bare Pt(111), C atom (bonded to H and 2 C, and to Pt of the surface; one of 5 alike) of intact adsorbed aniline, coverage 0.94 per nm²; r2SCAN on r2SCAN+rVV10 geometries; Bader charge of C (ground state) -0.01 e; Bader charge of C (with the core hole, counting its charge) -1.07 e; adsorbate's gain of Bader electrons with the core hole (which overstates the charge transfer) 0.88; range of the initial-state C 1s shifts over the like atoms (highest less lowest) 0.17 eV
silanol-terminated SiO2 (α-cristobalite, (101) face) with 4.9 single ≡Si–OH sites per nm², C atom (in C10H28GeO2SbSi2; bonded to 3 H and Si; one of 6 alike) of the adsorbed product of the step O-Ge(OEt)3* + Sb(SiMe3)3 → O-Ge(OEt)2(Sb(SiMe3)2)* + SiMe3(OEt) (earlier: Ge(OEt)4 binds at O-H and loses OEt as EtOH), coverage 0.61 per nm²; r2SCAN on r2SCAN+rVV10 geometries (remark: the product may have lower forms; less sure, as electrons probably drifted into a level that the hole pulls down); Bader charge of C (with the core hole, counting its charge) -1.44 e; adsorbate's gain of Bader electrons with the core hole (which overstates the charge transfer) 0.06
bare Pd(111) surface, C atom (in C2H5Zn; bonded to 3 H and C) of the adsorbed product of the step ZnEt2 → ZnEt* + Et*, coverage 0.95 per nm²; r2SCAN on r2SCAN+rVV10 geometries (remark: the product may have lower forms); Bader charge of C (ground state) 0.02 e; Bader charge of C (with the core hole, counting its charge) -1.09 e; adsorbate's gain of Bader electrons with the core hole (which overstates the charge transfer) 0.49
bare Ge(100) p(2×2) surface with tilted dimers, C atom (bonded to 3 H and C; one of 2 alike) of intact adsorbed Ru(EtCp)2, coverage 0.78 per nm²; r2SCAN on r2SCAN+rVV10 geometries (remark: partly dissociated, with a bond stretched by over 18%); Bader charge of C (ground state) -0.04 e; Bader charge of C (with the core hole, counting its charge) -1.13 e; adsorbate's gain of Bader electrons with the core hole (which overstates the charge transfer) 0.24; range of the initial-state C 1s shifts over the like atoms (highest less lowest) 0.13 eV
bare Si(111) reconstructed 2×2 with adatoms and rest atoms, C atom (bonded to H and 2 C; one of 2 alike) of intact adsorbed pyridine, coverage 0.65 per nm²; r2SCAN on r2SCAN+rVV10 geometries (remark: the real surface's full reconstruction is left out); Bader charge of C (ground state) 0.02 e; Bader charge of C (with the core hole, counting its charge) -1.22 e; adsorbate's gain of Bader electrons with the core hole (which overstates the charge transfer) 0.39
hydroxylated monoclinic HfO2 (-111) facet with 2.3 terminal OH and 2.3 μ-OH groups per nm², C atom (bonded to 3 H and Si) of intact adsorbed SiMeCl3, coverage 0.76 per nm²; r2SCAN on r2SCAN+rVV10 geometries (remark: at best metastable, as a reacted form is lower); Bader charge of C (ground state) -0.78 e; Bader charge of C (with the core hole, counting its charge) -1.43 e; adsorbate's gain of Bader electrons with the core hole (which overstates the charge transfer) 0.13
hydroxyl-terminated α-Al2O3(0001) at a bridging OH coverage of 15.3 nm⁻², C atom (in C4H10Ga; bonded to 3 H and C; one of 2 alike) of the adsorbed product of the step O-H* + GaEt3 → O-GaEt2* + C2H6, coverage 0.73 per nm²; r2SCAN on r2SCAN+rVV10 geometries (remark: the product may have lower forms); Bader charge of C (ground state) 0.02 e; range of the initial-state C 1s shifts over the like atoms (highest less lowest) 0.26 eV
HfN in Fm-3m, C migration by the interstitial mechanism, at rest C takes a site of N and pushes that atom out, at the highest saddle for diffusion in three dimensions, C next to 4 N and 4 Hf; DFT-r2SCAN; Bader charge of C -1.18 e; Bader volume of C 8.4 Å³
clean GaN(10-10), C atom (in C5HF6O2; bonded to O and 2 C, and to N of the surface) of reacted hexafluoroacetylacetone (enol) (split into C5HF6O2 (on Ga and N) and H (on N)), coverage 1.01 per nm²; r2SCAN on r2SCAN+rVV10 geometries (remark: other products may be lower); Bader charge of C (ground state) 0.96 e; Bader charge of C (with the core hole, counting its charge) -0.13 e; adsorbate's gain of Bader electrons with the core hole (which overstates the charge transfer) 0.62
bare wurtzite ZnO(10-10), C atom (in C9H17N2Zr; bonded to H, 2 C and Zr; one of 5 alike) of the adsorbed product of the step ZrCp(NMe2)3 → Zr(C5H5)(NMe2)2* + NMe2*, coverage 0.75 per nm²; r2SCAN on r2SCAN+rVV10 geometries (remark: the product may have lower forms); Bader charge of C (ground state) -0.12 e; Bader charge of C (with the core hole, counting its charge) -1.29 e; adsorbate's gain of Bader electrons with the core hole (which overstates the charge transfer) 0.21; range of the initial-state C 1s shifts over the like atoms (highest less lowest) 0.11 eV
Si0.5Ge0.5(100) with OH and H coadsorbed at the Si and Ge sites, respectively, of every dimer, on alternate sides of the row, C atom (in C2H5Zn; bonded to 2 H, C and Zn) of reacted ZnEt2 (split into C2H5Zn (on Ge and O) and C2H5 (on Si)), coverage 0.82 per nm²; r2SCAN on r2SCAN+rVV10 geometries (remark: one random arrangement of the alloy; other products may be lower); Bader charge of C (ground state) -0.31 e; Bader charge of C (with the core hole, counting its charge) -1.14 e; adsorbate's gain of Bader electrons with the core hole (which overstates the charge transfer) 0.36
hydroxylated bixbyite In2O3(111) surface with 3.4 bridging OH groups per nm², C atom (in C12H33HfN4; bonded to 2 H, N and C; C-N 1.49 Å, C-C 1.52 Å; one of 2 alike) of reacted Hf(NEtMe)4 (turned into C12H33HfN4 (with H from the slab, on O)), coverage 0.56 per nm²; r2SCAN on r2SCAN+rVV10 geometries (remark: other products may be lower); Bader charge of C (ground state) 0.30 e; Bader charge of C (with the core hole, counting its charge) -0.78 e; adsorbate's gain of Bader electrons with the core hole (which overstates the charge transfer) 0.12; range of the initial-state C 1s shifts over the like atoms (highest less lowest) 0.10 eV
amorphous InGaZnO4 with a surface OH density of 6.9 nm⁻², C atom (in C4H13N2OSn; bonded to 3 H and N; C-N 1.48 Å; one of 2 alike) of the adsorbed product of the step O-Sn(NMe2)3* + H2O → O-Sn(NMe2)2(OH)* + HNMe2 (earlier: Sn(NMe2)4 binds at O-H and loses NMe2 as HNMe2), coverage 0.86 per nm²; r2SCAN on r2SCAN+rVV10 geometries (remark: one small patch, and a learned potential made the glass; the surface is metastable, as it has a lower form; the product may have lower forms); Bader charge of C (ground state) 0.30 e; Bader charge of C (with the core hole, counting its charge) -0.80 e; adsorbate's gain of Bader electrons with the core hole (which overstates the charge transfer) 0.16; range of the initial-state C 1s shifts over the like atoms (highest less lowest) 0.13 eV
4H-SiC, interstitial platinum, 4H polytype, charge -2; DFT-r2SCAN; Bader charge of C (mean over 2 atoms 3.3 Å from the defect's centre, the higher in value of 2 sorts there) -2.73 e; Bader charge of Si (one atom 3.4 Å from the defect's centre) 2.68 e; Bader charge of Si (one atom 3.5 Å from the defect's centre) 2.76 e; Bader charge of C (one atom 4.7 Å from the defect's centre) -2.71 e
clean (010)-oriented NiSi surface (Pnma convention, b shorter than a and c), C atom (in C6H7; bonded to H and 2 C, and to Ni of the surface; one of 3 alike) of reacted Pt(MeCp)Me3 (split into C2H6Pt (on Ni and Si), C6H7 (on Ni and Si) and CH3 (on Si)), coverage 0.89 per nm²; r2SCAN on r2SCAN+rVV10 geometries (remark: the thin slab distorts; the surface is metastable, as it has a lower form; other products may be lower); Bader charge of C (ground state) -0.11 e; Bader charge of C (with the core hole, counting its charge) -1.23 e; adsorbate's gain of Bader electrons with the core hole (which overstates the charge transfer) 0.78; range of the initial-state C 1s shifts over the like atoms (highest less lowest) 0.42 eV
(0001)-oriented β-Si3N4 with 6.0 F per nm² and 6.0 NH per nm², C atom (bonded to 3 H and C; one of 2 alike) of intact adsorbed AlMe2(OiPr), coverage 0.67 per nm²; r2SCAN on r2SCAN+rVV10 geometries (remark: at best metastable, as a reacted form is lower); Bader charge of C (ground state) 0.10 e; Bader charge of C (with the core hole, counting its charge) -1.07 e; adsorbate's gain of Bader electrons with the core hole (which overstates the charge transfer) 0.05
bare Ir(111) surface, C atom (bonded to 3 H and N; one of 4 alike) of intact adsorbed Zr(NEtMe)4, coverage 0.63 per nm²; r2SCAN on r2SCAN+rVV10 geometries; Bader charge of C (ground state) 0.28 e; Bader charge of C (with the core hole, counting its charge) -0.79 e; adsorbate's gain of Bader electrons with the core hole (which overstates the charge transfer) 0.51; range of the initial-state C 1s shifts over the like atoms (highest less lowest) 0.38 eV
bare Rh(111) surface, C atom (in CO; bonded to O, and to 3 Rh of the surface) of the adsorbed product of the step Ni(CO)4 → Ni(CO)3* + CO*, coverage 1.01 per nm²; r2SCAN on r2SCAN+rVV10 geometries (remark: the product may have lower forms); Bader charge of C (ground state) 0.77 e; Bader charge of C (with the core hole, counting its charge) 0.06 e; adsorbate's gain of Bader electrons with the core hole (which overstates the charge transfer) 1.17
MoN in Pnma, C trapped at a vacancy of N, C next to 6 Mo; DFT-r2SCAN; Bader charge of C -1.37 e; Bader volume of C 9.2 Å³
clean RuAl(110), C atom (bonded to H and 2 C, and to Ru of the surface; one of 4 alike) of intact adsorbed (benzene)(1,3-cyclohexadiene)ruthenium, coverage 1.00 per nm²; r2SCAN on r2SCAN+rVV10 geometries (remark: partly dissociated, with a bond stretched by over 18%; at best metastable, as a reacted form is lower); Bader charge of C (ground state) -0.12 e; Bader charge of C (with the core hole, counting its charge) -1.19 e; adsorbate's gain of Bader electrons with the core hole (which overstates the charge transfer) 0.89; range of the initial-state C 1s shifts over the like atoms (highest less lowest) 0.49 eV
bare InP(110), C atom (in C2H6Al; bonded to 3 H and Al; C-Al 1.98 Å) of the adsorbed product of the step AlMe3 → AlMe2* + Me*, coverage 0.68 per nm²; r2SCAN on r2SCAN+rVV10 geometries (remark: the product may have lower forms); Bader charge of C (ground state) -0.64 e; Bader charge of C (with the core hole, counting its charge) -1.39 e; adsorbate's gain of Bader electrons with the core hole (which overstates the charge transfer) 0.21
clean, distorted cubic TaN(100) surface, C atom (bonded to O and Co; one of 2 alike) of intact adsorbed dicobalt hexacarbonyl tert-butylacetylene, coverage 0.65 per nm²; r2SCAN on r2SCAN+rVV10 geometries (remark: the thin slab distorts; the surface is metastable, as it has a lower form; a lower magnetic state wasn't used; partly dissociated, with a bond stretched by over 18%); Bader charge of C (ground state) 0.97 e; Bader charge of C (with the core hole, counting its charge) 0.32 e; adsorbate's gain of Bader electrons with the core hole (which overstates the charge transfer) 0.84
bare Ru(0001), C atom (bonded to 2 C and 2 Co) of intact adsorbed dicobalt hexacarbonyl tert-butylacetylene, coverage 0.63 per nm²; r2SCAN on r2SCAN+rVV10 geometries (remark: partly dissociated, with a bond stretched by over 18%); Bader charge of C (ground state) -0.22 e; Bader charge of C (with the core hole, counting its charge) -1.06 e; adsorbate's gain of Bader electrons with the core hole (which overstates the charge transfer) 0.93
monoclinic ZrO2 in P21/c, C on O's site next to Ga on Zr's site, charge +1, on the O site with 3 Zr at 2.05 to 2.16 Å, atom: C with 2 O at 1.43 to 1.44 Å, 1 Ga at 1.89 Å and 1 Zr at 2.40 Å, part of the defect; DFT-r2SCAN; Bader charge of C (ground state) 0.24 e
CoSi2(111) (bare, Si-Co-Si termination), C atom (bonded to 3 H and In; one of 3 alike) of intact adsorbed InMe3, coverage 0.91 per nm²; r2SCAN on r2SCAN+rVV10 geometries (remark: at best metastable, as a reacted form is lower); Bader charge of C (ground state) -0.36 e; Bader charge of C (with the core hole, counting its charge) -1.21 e; adsorbate's gain of Bader electrons with the core hole (which overstates the charge transfer) 0.46; range of the initial-state C 1s shifts over the like atoms (highest less lowest) 0.07 eV
AlN(0001) with 0.75 F per top-layer Al atom, C atom (in CH3; bonded to 3 H, and to Al of the surface) of reacted InMe3 (split into C2H6In (on Al and F) and CH3 (on Al)), coverage 1.00 per nm²; r2SCAN on r2SCAN+rVV10 geometries (remark: the slab has an unscreened polarization field; other products may be lower); Bader charge of C (ground state) -0.70 e; Bader charge of C (with the core hole, counting its charge) -1.39 e; adsorbate's gain of Bader electrons with the core hole (which overstates the charge transfer) 0.20
pristine (0001) facet of hexagonal-phase La2O3, C atom (bonded to H, O and 2 C) of intact adsorbed iPrOH, coverage 0.83 per nm²; r2SCAN on r2SCAN+rVV10 geometries; Bader charge of C (ground state) 0.55 e
bare β-Ga2O3 (010) surface, C atom (in C2H6Al; bonded to 3 H and Al) of reacted AlMe3 (split into C2H6Al (on Ga and O) and CH3 (on Ga)), coverage 0.73 per nm²; r2SCAN on r2SCAN+rVV10 geometries (remark: the surface is metastable, as it has a lower form; other products may be lower); Bader charge of C (ground state) -0.70 e; Bader charge of C (with the core hole, counting its charge) -1.39 e; adsorbate's gain of Bader electrons with the core hole (which overstates the charge transfer) 0.15
anatase TiO2(001) hydroxylated to 4.7 terminal OH groups/nm², C atom (in C7H18NSi, which has no bond to the surface; bonded to 3 H and Si; C-Si 1.85 Å; one of 2 alike) of reacted trimethyl(pyrrolidino)silane (turned into C7H18NSi (with H from the slab, with no bond to the surface)), coverage 0.78 per nm²; r2SCAN on r2SCAN+rVV10 geometries (remark: the real surface's full reconstruction is left out; other products may be lower); Bader charge of C (ground state) -0.79 e; Bader charge of C (with the core hole, counting its charge) -1.44 e; adsorbate's gain of Bader electrons with the core hole (which overstates the charge transfer) 0.06
bare Ta(110), C atom (in C14H17Ru; bonded to 2 C, and to 3 Ta of the surface) of reacted Ru(EtCp)2 (split into C14H17Ru (on Ta) and H (on Ta)), coverage 0.81 per nm²; r2SCAN on r2SCAN+rVV10 geometries (remark: other products may be lower); Bader charge of C (ground state) -0.73 e; Bader charge of C (with the core hole, counting its charge) -1.33 e; adsorbate's gain of Bader electrons with the core hole (which overstates the charge transfer) 0.90
hydroxylated bixbyite Y2O3(111) surface with 3.1 bridging OH groups per nm², C atom (in C5H7O2; bonded to 3 H and C; one of 2 alike) of reacted acetylacetone (enol) (split into C5H7O2 (on Y) and H (on O)), coverage 0.52 per nm²; r2SCAN on r2SCAN+rVV10 geometries (remark: other products may be lower); Bader charge of C (ground state) -0.08 e; Bader charge of C (with the core hole, counting its charge) -1.13 e; adsorbate's gain of Bader electrons with the core hole (which overstates the charge transfer) 0.12; range of the initial-state C 1s shifts over the like atoms (highest less lowest) 0.07 eV
bare Cu(111) surface, C atom (bonded to 3 H and C; one of 2 alike) of intact adsorbed Et2S, coverage 1.14 per nm²; r2SCAN on r2SCAN+rVV10 geometries (remark: the hole is probably overscreened in this small cell); Bader charge of C (with the core hole, counting its charge) -1.10 e; adsorbate's gain of Bader electrons with the core hole (which overstates the charge transfer) 0.47